First-principles data

Calculations on Na2Y2PaS6 in C2/m with r²SCAN+rVV10 yield a size of the spin moment per protactinium atom with spin-orbit interaction included of 0.81 μB and a net spin magnetisation including spin-orbit coupling of 0.93 μB per formula unit.
Calculations on BaSrMgTaO6 in F-43m with r2SCAN meta-GGA yield a size of the spin moment per oxygen atom with spin-orbit interaction included of 0.17 μB and a net spin magnetisation including spin-orbit coupling of 1.00 μB per formula unit.
With r2SCAN meta-GGA, we obtain for trigonal EuBi2O6 (europium bismuth oxide) in P-31m, trigonal a size of the spin moment per europium atom with spin-orbit interaction included of 6.29 μB.
Calculations on BaCu2(TeO3)2Cl2 in P21 with r²SCAN+U yield a size of the spin moment per copper atom with spin-orbit interaction included of 0.69 μB.